DFT results

Compound, Symmetry, Theory, Volume [Å^3/atom]
Cr2CsCl6, No. 162, r2SCAN+U+rVV10, 29.7
Sc4Sb3As, Cmmm, DFT (r2SCAN), 24.2
CoCaO3, No. 11, r2SCAN+U, 10.0
RhNiW, No. 44, DFT (r2SCAN), 13.3